Formula & Symmetry & Functional & Result & observed \\
\hline
Mg$_{3}$Ga$_{3}$Sn & No. 65 & r²SCAN & color coordinate L* 90; redness (a*) 1; CIE b* 9; chroma in the CIE L*a*b* colour space 9 & - \\
Hf$_{3}$Cu$_{2}$Zn$_{9}$ & No. 71 & r²SCAN & average Bader charge of Hf 1.51 e; average Bader charge of Cu -0.45 e; average Bader charge of Zn -0.40 e & - \\
ScNi$_{2}$Al$_{5}$ & No. 139 & r²SCAN & volume per atom 14.5 A^3/atom & - \\
Zr$_{2}$AsP & No. 160 & r²SCAN & electric field gradient V$_{zz}$ at As 0.10 ×10²¹ V/m²; As-site field-gradient asymmetry parameter 0.00; abs(C$_{Q}$) for As 0.747 MHz; maximum arsenic nuclear quadrupole resonance (NQR) frequency 0.373 MHz; electric field gradient V$_{zz}$ at P 1.12 ×10²¹ V/m²; P-site field-gradient asymmetry parameter 0.00 & - \\
La2BiNF & I-4m2 & r²SCAN & Fermi-level DOS including spin-orbit effects 0.19 per eV per atom & - \\
K$_{3}$TeS$_{2}$ & No. 189 & r2SCAN+rVV10 & electron density-of-states effective mass 2.9 m₀; N$_{c}$ at 300 K 1.2e+20 cm^-3; gap to the next-higher conduction band 0.65 eV; m$_{h}$* 1.4 m₀; valence band DOS mass 3.8 m₀; hole effective density of states (Nv) at 300 K 1.9e+20 cm^-3 & - \\
RbTl$_{2}$HoBr$_{6}$ & No. 146 & r2SCAN+rVV10 shifted to the HSE06 gap & n$_{∞}$ 1.88; high-frequency dielectric constant ε$_{∞}$ 3.54; index of refraction at 589 nm 1.94; Δn(λ → ∞) 0.039; Δn at 589 nm 0.045; reciprocal dispersive power 22 & - \\
Ga$_{27}$As$_{26}$N & No. 1 & r2SCAN + SOC & depth of the split-off band below the valence-band maximum 0.31 eV; magnitude of the valence-band spin splitting 0.00 meV; spin splitting Δ$_{CB}$ 0.00 meV & - \\
AuZn$_{2}$ & No. 63 & r²SCAN & Fermi-level DOS including spin-orbit effects 0.25 per eV per atom & - \\
tetragonal SrTiO$_{3}$ & No. 140 & r²SCAN & elastic shear modulus 113 GPa; Young's modulus 282 GPa; lateral contraction ratio ν 0.25; ρ 5.11 g/cm^3; inverse volume compressibility 187 GPa; universal anisotropy index A^U 0.01 & SrTiO3 (Pm-3m): shear modulus = 116.8 GPa, Young's modulus = 267 GPa, Poisson's ratio = 0.23; SrTiO3 (perovskite, cubic, Pm-3m): bulk modulus = 174.1 GPa (298 K, adiabatic, from single-crystal elastic constants, ultrasonic pulse); SrTiO3 (tausonite, cubic perovskite, Pm-3m): density = 5.12 g/cm³ \\
Rb$_{2}$CaCd$_{2}$S$_{4}$ & No. 12 & r2SCAN+rVV10 & abs(C$_{Q}$) for Ca 3.96 MHz; maximum calcium nuclear quadrupole resonance (NQR) frequency 0.843 MHz; electric field gradient V$_{zz}$ at Cd -7.69 ×10²¹ V/m²; Cd-site field-gradient asymmetry parameter 0.71 & - \\
Pb2Mg(BO3)2 & C2/m & r²SCAN & hull distance 30 meV/atom; cohesive energy per atom 5.56 eV/atom; ρ 7.09 g/cm^3; heat of formation with spin-orbit effects included -2.154 eV/atom & - \\